Relaxed structures from a DFT study of these cases:
- Ge2H6 adsorbed on Si(110), with one H on each top Si atom
- the reaction Ge2H6 → GeH2(GeH3)* + H* (opening one of the surface's Si-Si bonds) on Si(110), with one H on each top Si atom
- the reaction Si-H* + Ge2H6 → Si-GeH3* + GeH4 on Si(110), with one H on each top Si atom
- the reaction Si-H* + Ge2H6 → Si-GeH2(GeH3)* + H2 on Si(110), with one H on each top Si atom

They can include metastable forms and reference structures, such as a clean host or a free molecule. Learned potentials proposed many of the starting structures, and made any amorphous part.

A slab (Ge2H30Si60), relaxed in r2SCAN+rVV10 with the first 24 atoms held:
92
Lattice="11.531 0 0 0 10.8715 0 0 0 30" pbc="T T F"
H 0 0.874 6
H 3.844 0.874 6
H 7.687 0.874 6
H 1.922 3.203 6
H 5.766 3.203 6
H 9.609 3.203 6
H 0 6.31 6
H 3.844 6.31 6
H 7.687 6.31 6
H 1.922 8.639 6
H 5.766 8.639 6
H 9.609 8.639 6
Si 0 0 7.214
Si 3.844 0 7.214
Si 7.687 0 7.214
Si 1.922 4.077 7.214
Si 5.766 4.077 7.214
Si 9.609 4.077 7.214
Si 0 5.436 7.214
Si 3.844 5.436 7.214
Si 7.687 5.436 7.214
Si 1.922 9.513 7.214
Si 5.766 9.513 7.214
Si 9.609 9.513 7.214
Si 0 1.359 9.129
Si 3.844 1.359 9.129
Si 7.687 1.359 9.129
Si 1.921 2.717 9.127
Si 5.766 2.718 9.13
Si 9.609 2.718 9.129
Si 0 6.796 9.129
Si 3.844 6.797 9.126
Si 7.687 6.795 9.129
Si 1.922 8.155 9.129
Si 5.766 8.154 9.129
Si 9.609 8.154 9.129
Si 0 0.001 11.048
Si 7.686 0.002 11.049
Si 1.921 4.077 11.044
Si 5.765 4.076 11.049
Si 9.609 4.076 11.048
Si 0 5.436 11.047
Si 3.843 5.434 11.041
Si 7.687 5.435 11.047
Si 1.922 9.514 11.049
Si 5.765 9.514 11.047
Si 9.608 9.514 11.049
Si 3.844 0.002 11.05
Si 0.001 1.358 12.969
Si 3.843 1.361 12.972
Si 7.686 1.361 12.97
Si 1.921 2.72 12.965
Si 5.765 2.722 12.975
Si 9.609 2.717 12.969
Si -0.001 6.794 12.966
Si 3.842 6.794 12.956
Si 7.687 6.795 12.965
Si 1.921 8.154 12.967
Si 5.765 8.153 12.965
Si 9.609 8.154 12.967
Si 1.917 4.085 14.878
Si 5.766 4.093 14.887
Si 9.608 4.086 14.878
Si 3.84 5.429 14.866
Si 7.69 5.433 14.878
Si 11.528 5.43 14.879
Si 1.923 9.517 14.881
Si 5.766 9.518 14.877
Si 9.609 9.52 14.879
Si 0.001 10.861 14.88
Si 3.844 10.861 14.883
Si 7.687 10.862 14.879
H 0.001 0.863 16.093
H 3.845 0.863 16.097
H 7.685 0.863 16.093
H 1.917 3.198 16.08
H 5.764 3.22 16.101
H 9.607 3.213 16.092
H 3.833 6.336 16.055
H 7.702 6.314 16.086
H 11.525 6.309 16.088
H 1.923 8.639 16.093
H 5.769 8.64 16.087
H 9.608 8.646 16.092
H 5.887 6.599 17.903
H 1.914 5.575 17.98
H 3.704 3.882 18.17
H 4.152 8.227 18.577
Ge 3.115 5.135 18.813
Ge 4.773 6.873 18.907
H 2.625 4.775 20.212
H 5.388 6.948 20.301

A slab (Ge2H30Si60), relaxed in r2SCAN+rVV10 with the first 24 atoms held:
92
Lattice="11.531 0 0 0 10.8715 0 0 0 30" pbc="T T F"
H 0 0.874 6
H 3.844 0.874 6
H 7.687 0.874 6
H 1.922 3.203 6
H 5.766 3.203 6
H 9.609 3.203 6
H 0 6.31 6
H 3.844 6.31 6
H 7.687 6.31 6
H 1.922 8.639 6
H 5.766 8.639 6
H 9.609 8.639 6
Si 0 0 7.214
Si 3.844 0 7.214
Si 7.687 0 7.214
Si 1.922 4.077 7.214
Si 5.766 4.077 7.214
Si 9.609 4.077 7.214
Si 0 5.436 7.214
Si 3.844 5.436 7.214
Si 7.687 5.436 7.214
Si 1.922 9.513 7.214
Si 5.766 9.513 7.214
Si 9.609 9.513 7.214
Si 0 1.36 9.128
Si 3.844 1.36 9.129
Si 7.687 1.36 9.129
Si 1.922 2.718 9.128
Si 5.766 2.718 9.13
Si 9.609 2.718 9.129
Si 0 6.795 9.129
Si 3.844 6.795 9.128
Si 7.687 6.795 9.128
Si 1.922 8.154 9.129
Si 5.766 8.153 9.126
Si 9.609 8.154 9.128
Si 0 0.001 11.047
Si 3.845 0.003 11.05
Si 7.686 0.003 11.049
Si 1.922 4.076 11.047
Si 9.609 4.075 11.049
Si 0 5.434 11.048
Si 3.844 5.434 11.045
Si 7.687 5.434 11.046
Si 1.922 9.515 11.048
Si 5.765 9.515 11.042
Si 9.608 9.515 11.045
Si 5.766 4.075 11.052
Si -0.001 1.358 12.968
Si 3.847 1.36 12.973
Si 7.685 1.354 12.976
Si 1.922 2.716 12.967
Si 5.767 2.724 12.981
Si 9.607 2.716 12.971
Si -0.001 6.795 12.967
Si 3.843 6.796 12.96
Si 7.688 6.797 12.961
Si 1.921 8.155 12.967
Si 5.765 8.154 12.956
Si 9.609 8.156 12.963
Si 1.92 4.086 14.875
Si 5.765 4.101 14.892
Si 9.607 4.087 14.879
Si 3.836 5.435 14.873
Si 7.692 5.439 14.877
Si 11.53 5.428 14.878
Si 1.922 9.519 14.88
Si 5.763 9.512 14.871
Si 9.613 9.516 14.878
Si 0.001 10.862 14.879
Si 3.845 10.859 14.882
Si 7.687 10.854 14.889
H 3.851 0.859 16.098
H 7.681 0.865 16.095
H 11.53 0.864 16.092
H 1.924 3.215 16.09
H 5.765 3.229 16.107
H 9.604 3.217 16.095
H 0 6.301 16.092
H 3.813 6.321 16.075
H 7.712 6.328 16.08
H 1.921 8.645 16.092
H 5.751 8.605 16.061
H 9.629 8.627 16.079
H 5.548 6.417 17.774
H 7.922 9.44 17.826
H 5.621 10.056 18.492
Ge 6.838 9.219 18.874
Ge 6.271 6.892 19.028
H 7.533 6.055 19.205
H 5.361 6.658 20.23
H 7.361 9.713 20.22

A slab (Ge2H30Si60), relaxed in r2SCAN+rVV10 with the first 24 atoms held:
92
Lattice="11.531 0 0 0 10.8715 0 0 0 30" pbc="T T F"
H 0 0.874 6
H 3.844 0.874 6
H 7.687 0.874 6
H 1.922 3.203 6
H 5.766 3.203 6
H 9.609 3.203 6
H 0 6.31 6
H 3.844 6.31 6
H 7.687 6.31 6
H 1.922 8.639 6
H 5.766 8.639 6
H 9.609 8.639 6
Si 0 0 7.214
Si 3.844 0 7.214
Si 7.687 0 7.214
Si 1.922 4.077 7.214
Si 5.766 4.077 7.214
Si 9.609 4.077 7.214
Si 0 5.436 7.214
Si 3.844 5.436 7.214
Si 7.687 5.436 7.214
Si 1.922 9.513 7.214
Si 5.766 9.513 7.214
Si 9.609 9.513 7.214
Si 0 1.359 9.127
Si 3.844 1.359 9.127
Si 7.688 1.359 9.13
Si 1.922 2.718 9.127
Si 5.766 2.718 9.13
Si 9.61 2.718 9.128
Si 0 6.795 9.13
Si 3.844 6.796 9.129
Si 7.687 6.795 9.128
Si 1.922 8.154 9.13
Si 5.766 8.153 9.128
Si 9.609 8.154 9.129
Si 1.922 4.079 11.044
Si 5.766 4.08 11.048
Si 9.61 4.08 11.044
Si 3.843 5.439 11.05
Si 7.688 5.437 11.047
Si 5.766 9.511 11.047
Si 0 10.87 11.045
Si 3.844 10.869 11.044
Si 7.688 10.869 11.049
Si 0.001 5.438 11.051
Si 1.921 9.51 11.051
Si 9.61 9.51 11.05
Si -0.001 1.361 12.959
Si 3.846 1.359 12.959
Si 7.688 1.359 12.966
Si 1.923 2.716 12.959
Si 5.766 2.719 12.966
Si 9.608 2.719 12.96
Si 0.003 6.789 12.98
Si 3.842 6.798 12.972
Si 7.688 6.795 12.968
Si 1.92 8.16 12.98
Si 5.766 8.154 12.968
Si 9.612 8.151 12.973
Si 3.851 0 14.874
Si 11.526 0.004 14.875
Si 1.927 4.074 14.874
Si 5.765 4.083 14.879
Si 9.603 4.077 14.875
Si 0.001 5.412 14.891
Si 3.843 5.424 14.879
Si 7.687 5.426 14.877
Si 1.922 9.537 14.89
Si 5.767 9.523 14.876
Si 9.61 9.524 14.88
Si 7.689 10.866 14.88
H 3.873 0.891 16.073
H 7.689 0.868 16.094
H 11.506 0.896 16.075
H 1.948 3.18 16.073
H 5.765 3.209 16.092
H 9.581 3.188 16.076
H 0.003 6.287 16.103
H 3.838 6.294 16.096
H 7.69 6.299 16.091
H 1.92 8.662 16.103
H 5.764 8.651 16.091
H 9.615 8.655 16.097
H 1.935 0.288 17.829
H 0.011 3.773 17.833
H 10.291 1.78 18.597
H 3.193 2.278 18.589
Ge 1.99 1.387 18.883
Ge 11.494 2.673 18.886
H 2.191 0.733 20.246
H 11.298 3.325 20.251

A slab (Ge2H30Si60), relaxed in r2SCAN+rVV10 with the first 24 atoms held:
92
Lattice="11.531 0 0 0 10.8715 0 0 0 30" pbc="T T F"
H 0 0.874 6
H 3.844 0.874 6
H 7.687 0.874 6
H 1.922 3.203 6
H 5.766 3.203 6
H 9.609 3.203 6
H 0 6.31 6
H 3.844 6.31 6
H 7.687 6.31 6
H 1.922 8.639 6
H 5.766 8.639 6
H 9.609 8.639 6
Si 0 0 7.214
Si 3.844 0 7.214
Si 7.687 0 7.214
Si 1.922 4.077 7.214
Si 5.766 4.077 7.214
Si 9.609 4.077 7.214
Si 0 5.436 7.214
Si 3.844 5.436 7.214
Si 7.687 5.436 7.214
Si 1.922 9.513 7.214
Si 5.766 9.513 7.214
Si 9.609 9.513 7.214
Si 0 1.359 9.129
Si 3.844 1.359 9.129
Si 7.687 1.359 9.129
Si 1.922 2.717 9.127
Si 5.766 2.717 9.129
Si 9.609 2.718 9.129
Si 0 6.796 9.129
Si 3.844 6.797 9.126
Si 7.687 6.795 9.128
Si 1.922 8.155 9.129
Si 5.766 8.154 9.129
Si 9.609 8.155 9.129
Si 0 0.001 11.048
Si 7.687 0.002 11.05
Si 1.921 4.077 11.044
Si 5.766 4.076 11.049
Si 9.609 4.076 11.048
Si 0 5.435 11.047
Si 3.843 5.434 11.04
Si 7.687 5.435 11.046
Si 1.922 9.514 11.049
Si 5.765 9.514 11.048
Si 9.609 9.514 11.049
Si 3.844 0.002 11.05
Si 0.001 1.359 12.969
Si 3.844 1.361 12.972
Si 7.685 1.36 12.971
Si 1.922 2.721 12.965
Si 5.765 2.724 12.975
Si 9.609 2.717 12.969
Si 0 6.793 12.967
Si 3.843 6.794 12.956
Si 7.687 6.794 12.965
Si 1.921 8.153 12.967
Si 5.765 8.153 12.966
Si 9.609 8.153 12.968
Si 1.92 4.086 14.877
Si 5.765 4.095 14.889
Si 9.609 4.085 14.879
Si 3.84 5.433 14.868
Si 7.691 5.433 14.879
Si 11.53 5.428 14.88
Si 1.923 9.518 14.88
Si 5.765 9.517 14.88
Si 9.609 9.52 14.879
Si 0.001 10.862 14.879
Si 3.844 10.862 14.881
Si 7.686 10.861 14.88
H 0.002 0.864 16.093
H 3.844 0.863 16.096
H 7.684 0.862 16.094
H 1.925 3.195 16.077
H 5.757 3.217 16.099
H 9.607 3.212 16.093
H 3.829 6.339 16.057
H 7.707 6.319 16.082
H 11.526 6.308 16.089
H 1.924 8.642 16.093
H 5.765 8.639 16.091
H 9.61 8.647 16.092
H 5.87 5.573 17.809
H 1.927 5.435 17.902
H 3.112 3.42 18.713
H 4.726 7.587 18.678
Ge 4.966 6.1 18.918
Ge 2.884 4.906 18.966
H 5.694 5.933 20.248
H 2.221 5.068 20.33

A slab (Ge2H30Si60), relaxed in r2SCAN+rVV10 with the first 24 atoms held:
92
Lattice="11.531 0 0 0 10.8715 0 0 0 30" pbc="T T F"
H 0 0.874 6
H 3.844 0.874 6
H 7.687 0.874 6
H 1.922 3.203 6
H 5.766 3.203 6
H 9.609 3.203 6
H 0 6.31 6
H 3.844 6.31 6
H 7.687 6.31 6
H 1.922 8.639 6
H 5.766 8.639 6
H 9.609 8.639 6
Si 0 0 7.214
Si 3.844 0 7.214
Si 7.687 0 7.214
Si 1.922 4.077 7.214
Si 5.766 4.077 7.214
Si 9.609 4.077 7.214
Si 0 5.436 7.214
Si 3.844 5.436 7.214
Si 7.687 5.436 7.214
Si 1.922 9.513 7.214
Si 5.766 9.513 7.214
Si 9.609 9.513 7.214
Si 0 1.359 9.129
Si 3.843 1.359 9.129
Si 7.687 1.359 9.13
Si 1.922 2.718 9.129
Si 5.765 2.717 9.127
Si 9.609 2.717 9.13
Si 0 6.795 9.128
Si 3.843 6.796 9.129
Si 7.687 6.796 9.126
Si 1.921 8.154 9.129
Si 5.766 8.155 9.129
Si 9.609 8.154 9.129
Si 3.843 0 11.048
Si 11.53 0.002 11.05
Si 1.922 4.076 11.048
Si 5.765 4.076 11.044
Si 9.609 4.076 11.05
Si 0 5.435 11.046
Si 3.844 5.435 11.047
Si 7.687 5.434 11.041
Si 1.921 9.514 11.048
Si 5.766 9.514 11.049
Si 9.609 9.513 11.048
Si 7.688 0.002 11.052
Si 3.844 1.358 12.969
Si 7.688 1.361 12.974
Si 11.529 1.36 12.971
Si 1.922 2.716 12.969
Si 5.765 2.719 12.964
Si 9.608 2.724 12.977
Si 0 6.795 12.963
Si 3.843 6.793 12.967
Si 7.686 6.793 12.957
Si 1.922 8.154 12.967
Si 5.765 8.153 12.968
Si 9.608 8.153 12.967
Si 1.921 4.085 14.878
Si 5.762 4.083 14.876
Si 9.611 4.096 14.89
Si 0.005 5.434 14.876
Si 3.842 5.428 14.879
Si 7.681 5.429 14.867
Si 1.921 9.52 14.879
Si 5.767 9.517 14.882
Si 9.608 9.516 14.881
Si 3.845 10.861 14.88
Si 7.687 10.862 14.885
Si 11.529 10.86 14.88
H 3.845 0.863 16.093
H 7.686 0.864 16.1
H 11.528 0.861 16.094
H 1.918 3.214 16.093
H 5.761 3.195 16.078
H 9.61 3.22 16.102
H 0.023 6.318 16.081
H 3.839 6.305 16.089
H 7.667 6.335 16.056
H 1.921 8.646 16.092
H 5.767 8.64 16.094
H 9.609 8.637 16.091
H 9.757 6.085 17.847
H 5.769 5.449 17.923
H 7.32 3.585 18.406
H 8.248 7.912 18.566
Ge 6.864 4.965 18.869
Ge 8.718 6.496 18.885
H 6.267 4.834 20.266
H 9.386 6.504 20.258

A slab (Ge2H30Si60), relaxed in r2SCAN+rVV10 with the first 24 atoms held:
92
Lattice="11.531 0 0 0 10.8715 0 0 0 30" pbc="T T F"
H 0 0.874 6
H 3.844 0.874 6
H 7.687 0.874 6
H 1.922 3.203 6
H 5.766 3.203 6
H 9.609 3.203 6
H 0 6.31 6
H 3.844 6.31 6
H 7.687 6.31 6
H 1.922 8.639 6
H 5.766 8.639 6
H 9.609 8.639 6
Si 0 0 7.214
Si 3.844 0 7.214
Si 7.687 0 7.214
Si 1.922 4.077 7.214
Si 5.766 4.077 7.214
Si 9.609 4.077 7.214
Si 0 5.436 7.214
Si 3.844 5.436 7.214
Si 7.687 5.436 7.214
Si 1.922 9.513 7.214
Si 5.766 9.513 7.214
Si 9.609 9.513 7.214
Si 0 1.359 9.128
Si 3.844 1.359 9.129
Si 7.687 1.359 9.13
Si 1.922 2.717 9.128
Si 5.765 2.717 9.128
Si 9.609 2.717 9.129
Si 0 6.795 9.129
Si 3.844 6.796 9.128
Si 7.687 6.796 9.126
Si 1.922 8.154 9.129
Si 5.765 8.154 9.129
Si 9.609 8.154 9.128
Si 0 0.002 11.048
Si 3.844 0.002 11.049
Si 1.922 4.076 11.047
Si 5.766 4.075 11.047
Si 9.609 4.075 11.049
Si 0 5.434 11.048
Si 3.844 5.434 11.046
Si 7.687 5.434 11.041
Si 1.922 9.514 11.049
Si 5.765 9.514 11.047
Si 9.609 9.515 11.046
Si 7.687 0.002 11.052
Si 0 1.361 12.968
Si 3.846 1.361 12.97
Si 7.686 1.356 12.977
Si 1.922 2.719 12.968
Si 5.767 2.723 12.972
Si 9.607 2.718 12.972
Si 0 6.794 12.967
Si 3.844 6.793 12.964
Si 7.687 6.794 12.956
Si 1.922 8.153 12.967
Si 5.765 8.152 12.964
Si 9.609 8.153 12.962
Si 1.921 4.086 14.879
Si 5.766 4.092 14.886
Si 9.607 4.089 14.883
Si -0.001 5.43 14.88
Si 3.841 5.431 14.878
Si 7.688 5.435 14.869
Si 1.923 9.521 14.878
Si 5.763 9.513 14.88
Si 9.614 9.516 14.874
Si 0.001 10.863 14.876
Si 3.846 10.862 14.878
Si 7.688 10.853 14.889
H 3.847 0.862 16.093
H 7.688 0.854 16.103
H 11.528 0.863 16.091
H 1.922 3.212 16.092
H 5.771 3.207 16.09
H 9.603 3.216 16.096
H 0 6.305 16.093
H 3.829 6.317 16.082
H 7.696 6.344 16.056
H 1.921 8.648 16.092
H 5.75 8.63 16.087
H 9.632 8.633 16.08
H 7.864 8.366 17.822
H 5.526 5.467 17.905
H 7.81 4.572 18.225
Ge 6.734 5.465 18.836
Ge 7.542 7.702 19.155
H 6.483 8.537 19.867
H 8.805 7.69 20.008
H 6.312 4.868 20.174

A slab (GeH26Si60), relaxed in r2SCAN+rVV10 with the first 24 atoms held:
87
Lattice="11.531 0 0 0 10.8715 0 0 0 30" pbc="T T F"
H 0 0.874 6
H 3.844 0.874 6
H 7.687 0.874 6
H 1.922 3.203 6
H 5.766 3.203 6
H 9.609 3.203 6
H 0 6.31 6
H 3.844 6.31 6
H 7.687 6.31 6
H 1.922 8.639 6
H 5.766 8.639 6
H 9.609 8.639 6
Si 0 0 7.214
Si 3.844 0 7.214
Si 7.687 0 7.214
Si 1.922 4.077 7.214
Si 5.766 4.077 7.214
Si 9.609 4.077 7.214
Si 0 5.436 7.214
Si 3.844 5.436 7.214
Si 7.687 5.436 7.214
Si 1.922 9.513 7.214
Si 5.766 9.513 7.214
Si 9.609 9.513 7.214
Si 0 1.361 9.128
Si 3.844 1.36 9.129
Si 7.688 1.36 9.128
Si 1.921 2.719 9.13
Si 5.766 2.718 9.128
Si 9.609 2.719 9.129
Si -0.001 6.794 9.13
Si 3.844 6.795 9.128
Si 7.688 6.794 9.129
Si 1.922 8.153 9.126
Si 5.766 8.153 9.128
Si 9.609 8.154 9.13
Si 3.844 0.001 11.048
Si 7.688 0.001 11.046
Si 1.919 4.077 11.05
Si 5.766 4.077 11.047
Si 3.843 5.434 11.045
Si 7.688 5.435 11.049
Si 1.923 9.513 11.042
Si 5.766 9.514 11.046
Si -0.001 10.868 11.044
Si 9.61 4.076 11.05
Si 11.529 5.439 11.053
Si 9.607 9.512 11.05
Si 0.001 1.357 12.964
Si 3.843 1.359 12.968
Si 7.686 1.358 12.966
Si 1.923 2.72 12.972
Si 5.765 2.72 12.969
Si 9.608 2.717 12.972
Si 3.846 6.795 12.961
Si 7.688 6.795 12.969
Si 11.527 6.798 12.975
Si 1.923 8.152 12.957
Si 5.766 8.154 12.964
Si 9.606 8.163 12.978
Si 7.675 0.005 14.885
Si 1.929 4.092 14.882
Si 5.766 4.088 14.879
Si 9.61 4.085 14.882
Si 0.002 5.428 14.887
Si 3.848 5.435 14.874
Si 7.689 5.428 14.879
Si 1.939 9.508 14.877
Si 5.766 9.517 14.876
Si 9.593 9.529 14.904
Si 0.006 10.821 14.857
Si 3.848 10.866 14.882
H 0.204 1.198 15.888
H 3.842 0.865 16.097
H 7.644 0.887 16.089
H 1.943 3.223 16.096
H 5.761 3.215 16.092
H 9.603 3.207 16.093
H 0 6.302 16.099
H 3.848 6.311 16.085
H 7.69 6.303 16.092
H 1.925 8.625 16.079
H 5.767 8.644 16.089
H 9.62 8.653 16.111
H 9.906 0.581 17.268
H 0.376 10.341 17.495
Ge 11.408 0.969 17.566

A slab (GeH26Si60), relaxed in r2SCAN+rVV10 with the first 24 atoms held:
87
Lattice="11.531 0 0 0 10.8715 0 0 0 30" pbc="T T F"
H 0 0.874 6
H 3.844 0.874 6
H 7.687 0.874 6
H 1.922 3.203 6
H 5.766 3.203 6
H 9.609 3.203 6
H 0 6.31 6
H 3.844 6.31 6
H 7.687 6.31 6
H 1.922 8.639 6
H 5.766 8.639 6
H 9.609 8.639 6
Si 0 0 7.214
Si 3.844 0 7.214
Si 7.687 0 7.214
Si 1.922 4.077 7.214
Si 5.766 4.077 7.214
Si 9.609 4.077 7.214
Si 0 5.436 7.214
Si 3.844 5.436 7.214
Si 7.687 5.436 7.214
Si 1.922 9.513 7.214
Si 5.766 9.513 7.214
Si 9.609 9.513 7.214
Si 0 1.361 9.127
Si 3.843 1.36 9.127
Si 7.687 1.36 9.129
Si 1.922 2.719 9.129
Si 5.765 2.718 9.128
Si 9.61 2.719 9.129
Si 0.001 6.794 9.13
Si 3.843 6.794 9.129
Si 7.687 6.794 9.128
Si 1.922 8.154 9.129
Si 5.765 8.153 9.128
Si 9.609 8.152 9.126
Si 3.843 0.001 11.046
Si 7.686 0.001 11.047
Si 1.92 4.076 11.049
Si 5.765 4.077 11.047
Si 9.612 4.077 11.05
Si 3.843 5.436 11.049
Si 7.688 5.433 11.045
Si 1.923 9.512 11.05
Si 5.764 9.514 11.046
Si 9.608 9.514 11.042
Si 0.001 10.868 11.043
Si 0.002 5.439 11.052
Si -0.001 1.357 12.964
Si 3.845 1.359 12.965
Si 7.687 1.36 12.968
Si 1.922 2.717 12.971
Si 5.766 2.72 12.968
Si 9.608 2.72 12.972
Si 0.004 6.798 12.974
Si 3.843 6.796 12.968
Si 7.684 6.795 12.961
Si 1.925 8.163 12.977
Si 5.765 8.154 12.963
Si 9.607 8.152 12.956
Si 3.857 0.005 14.883
Si 1.92 4.085 14.882
Si 5.764 4.088 14.878
Si 9.602 4.092 14.881
Si 3.842 5.428 14.879
Si 7.683 5.435 14.873
Si 11.529 5.428 14.885
Si 1.938 9.53 14.903
Si 5.765 9.517 14.874
Si 9.591 9.507 14.875
Si 11.525 10.821 14.857
Si 7.682 10.866 14.88
H 11.313 1.192 15.89
H 3.889 0.886 16.087
H 7.69 0.864 16.096
H 1.926 3.207 16.092
H 5.769 3.215 16.091
H 9.589 3.223 16.096
H 0 6.302 16.098
H 3.841 6.303 16.091
H 7.682 6.311 16.084
H 5.764 8.645 16.088
H 9.605 8.625 16.078
H 1.913 8.654 16.11
H 1.634 0.615 17.253
H 11.197 10.321 17.482
Ge 0.125 0.961 17.564

A slab (GeH26Si60), relaxed in r2SCAN+rVV10 with the first 24 atoms held:
87
Lattice="11.531 0 0 0 10.8715 0 0 0 30" pbc="T T F"
H 0 0.874 6
H 3.844 0.874 6
H 7.687 0.874 6
H 1.922 3.203 6
H 5.766 3.203 6
H 9.609 3.203 6
H 0 6.309 6
H 3.844 6.309 6
H 7.687 6.309 6
H 1.922 8.639 6
H 5.766 8.639 6
H 9.609 8.639 6
Si 0 0 7.214
Si 3.844 0 7.214
Si 7.687 0 7.214
Si 1.922 4.077 7.214
Si 5.766 4.077 7.214
Si 9.609 4.077 7.214
Si 0 5.436 7.214
Si 3.844 5.436 7.214
Si 7.687 5.436 7.214
Si 1.922 9.513 7.214
Si 5.766 9.513 7.214
Si 9.609 9.513 7.214
Si -0.001 1.356 9.139
Si 3.842 1.359 9.127
Si 7.688 1.36 9.126
Si 1.92 2.715 9.127
Si 5.765 2.714 9.125
Si 9.61 2.716 9.127
Si 0 6.795 9.128
Si 3.842 6.796 9.127
Si 7.688 6.796 9.128
Si 1.919 8.156 9.129
Si 5.765 8.154 9.128
Si 9.611 8.155 9.128
Si 3.842 0.003 11.048
Si 7.689 0.004 11.045
Si 1.92 4.072 11.045
Si 5.762 4.071 11.043
Si 9.609 4.074 11.047
Si 0 5.431 11.044
Si 3.843 5.431 11.041
Si 7.683 5.428 11.041
Si 1.919 9.518 11.047
Si 5.767 9.52 11.041
Si 9.61 9.516 11.047
Si 11.53 0.008 11.075
Si 3.85 6.801 12.949
Si 9.602 8.137 12.949
Si 3.841 1.359 12.971
Si 7.686 1.359 12.967
Si 11.527 1.37 13.013
Si 1.923 2.723 12.974
Si 5.763 2.718 12.968
Si 9.604 2.724 12.975
Si 0 6.79 12.96
Si 7.678 6.79 12.955
Si 1.923 8.148 12.954
Si 5.766 8.161 12.956
Si 1.942 4.113 14.867
Si 5.766 4.091 14.874
Si 9.607 4.102 14.877
Si 0.005 5.434 14.879
Si 7.683 5.439 14.874
Si 3.858 5.452 14.864
Si 1.914 9.506 14.865
Si 5.761 9.519 14.873
Si 9.603 9.497 14.853
Si 11.52 10.843 14.914
Si 3.833 10.856 14.877
Si 7.688 10.854 14.87
H 3.825 0.855 16.093
H 7.69 0.856 16.083
H 1.983 3.25 16.082
H 5.757 3.223 16.091
H 9.595 3.231 16.091
H 0.004 6.314 16.087
H 3.859 6.327 16.076
H 7.678 6.319 16.083
H 1.917 8.634 16.08
H 5.764 8.64 16.082
H 9.598 8.632 16.075
Ge 11.393 0.84 17.134
H 0.745 2.044 17.436
H 9.951 1.188 17.491
H 0.301 10.553 18.032

A slab (Ge2H30Si60), relaxed in r2SCAN+rVV10 with the first 24 atoms held:
92
Lattice="11.531 0 0 0 10.8715 0 0 0 30" pbc="T T F"
H 0 0.874 6
H 3.844 0.874 6
H 7.687 0.874 6
H 1.922 3.203 6
H 5.766 3.203 6
H 9.609 3.203 6
H 0 6.31 6
H 3.844 6.31 6
H 7.687 6.31 6
H 1.922 8.639 6
H 5.766 8.639 6
H 9.609 8.639 6
Si 0 0 7.214
Si 3.844 0 7.214
Si 7.687 0 7.214
Si 1.922 4.077 7.214
Si 5.766 4.077 7.214
Si 9.609 4.077 7.214
Si 0 5.436 7.214
Si 3.844 5.436 7.214
Si 7.687 5.436 7.214
Si 1.922 9.513 7.214
Si 5.766 9.513 7.214
Si 9.609 9.513 7.214
Si 0.006 1.365 9.124
Si 3.841 1.361 9.13
Si 7.679 1.368 9.12
Si 5.759 2.722 9.128
Si 9.61 2.712 9.122
Si 0.003 6.791 9.133
Si 3.841 6.791 9.131
Si 7.69 6.792 9.123
Si 5.768 8.146 9.123
Si 1.923 8.153 9.127
Si 9.611 8.154 9.127
Si 1.922 2.727 9.152
Si 0.012 0.009 11.04
Si 7.676 0.022 11.04
Si 9.611 4.068 11.039
Si 7.689 5.422 11.032
Si 1.93 9.517 11.039
Si 5.773 9.503 11.037
Si 9.602 9.555 11.016
Si 3.861 10.862 11.041
Si 1.919 4.07 11.104
Si 5.76 4.071 11.054
Si 3.839 5.427 11.05
Si 11.525 5.429 11.056
Si 7.702 6.807 12.922
Si 11.486 6.851 12.923
Si 5.76 8.122 12.939
Si 1.905 8.152 12.95
Si 9.58 8.213 12.923
Si 0.002 1.341 12.979
Si 3.855 1.316 12.981
Si 7.68 1.382 12.964
Si 1.928 2.679 13.027
Si 5.756 2.732 12.991
Si 9.627 2.717 12.961
Si 3.818 6.781 12.965
Si 7.758 5.464 14.832
Si 7.659 0.005 14.859
Si 9.645 4.094 14.857
Si 5.849 4.152 14.874
Si 3.908 5.452 14.897
Si 1.902 9.479 14.878
Si 5.787 9.463 14.851
Si 9.576 9.543 14.864
Si 3.855 10.768 14.877
Si 11.522 10.842 14.884
Si 11.263 5.772 14.98
Si 2.549 3.562 15.139
H 3.66 2.599 15.396
H 1.083 5.41 15.48
H 7.778 6.337 16.045
H 10.747 6.763 15.965
H 7.631 0.862 16.084
H 11.526 0.852 16.092
H 9.585 3.247 16.084
H 5.883 3.312 16.11
H 3.859 6.342 16.095
H 1.883 8.583 16.075
H 5.826 8.591 16.065
H 9.528 8.678 16.078
H 3.894 0.668 16.152
Ge 1.516 3.338 17.273
H 11.527 3.464 17.291
H 1.885 1.959 17.83
H 1.98 6.419 18.238
Ge 2.444 5.043 18.701
H 3.967 5.002 18.659
H 1.988 4.832 20.142
